DFT results

CrSiTeO8 in P-1 by r²SCAN+rVV10 → formation energy -1.8 eV/atom
CsSc3Ru2Sn in I4/mmm, (001) surface by r²SCAN → work function 1.1 eV
Ti8Na3B18 in P-6m2 by r²SCAN+rVV10 (remark: with most of the surface rearranged) → elongation of the equilibrium shape 1, flatness of the equilibrium shape 13.25, share of the equilibrium shape on its main form of face 87 %, mean surface energy of the equilibrium shape 0.64 J/m²
Ti2GeO6 in P321 by HSE06 → calculated least direct gap 4.09 eV
Cs3VMo2S6O24 in C2/m by r²SCAN+U → volume 16 Å³/atom
AlWGe in P3212, (11-20) face by r²SCAN → work function 4.5 eV
W11CrAl8O48 in P2 by r²SCAN → density 4.89 g/cm³, energy above competing phases 8 meV/atom, cohesive energy 6.33 eV/atom
Ti2HfBi2Na2O10 in P21/c by r²SCAN+rVV10 (remark: or more) → electron mass in the heaviest direction 50 mₑ, hole mass in the heaviest direction 50 mₑ
Sn3Sc4O12 in P-1 by r²SCAN → bulk modulus 186 GPa
NiLa2GeO6 in R-3 by r²SCAN → bulk modulus 178 GPa
MgZnO2 in Pna21 by r²SCAN+rVV10 → volume 12 Å³/atom
HfCdY2Rb4O8 in Cmce, (001) face by r²SCAN+rVV10 → semilocal ionisation energy 1.17 eV, semilocal electron affinity -2.32 eV
La2CsSbS2 in P-3m1, (01-11) face by r²SCAN+rVV10 → surface energy 0.6 J/m2
MgKP in P4/nmm by r²SCAN → volume 25 Å³/atom
WNbTi2C4 in P63/mmc by r²SCAN → formation energy -0.7 eV/atom
WBaS4 in I41/a by DD-RSH-CAM with spin-orbit coupling → calculated band gap 2.9 eV
Zr3O3N2 in Cmcm by r²SCAN → net magnetic moment 0.0 μB/atom
Mo5Os4Ir15 in P-3m1 by r²SCAN → shear modulus 213 GPa, Young's modulus 538 GPa
FeMn in Pmma, (102) face by r²SCAN → surface energy 2.0 J/m2
Hf2Al2Ca3SiO12 in I41/acd by PBEsol, at the ground state's structure → estimated depth of Ce³⁺'s 5d level below the conduction band 0.77 eV
Au2Ti2BN in P-3m1 by r²SCAN → volume 13 Å³/atom
MnThSi in P4/nmm by r²SCAN → largest atomic moment 3.50 μB, magnetisation 0.00 T, size of the spin polarisation at Fermi level 0.00 %, lead of parallel spins over the best other order -145 meV per magnetic atom
NiKO in Fmmm, (010) face by RPBE → adsorption energy of whole CO2 in RPBE -0.80 eV
Be3ZnTe4 in P3m1 by r²SCAN+rVV10 → volume 24 Å³/atom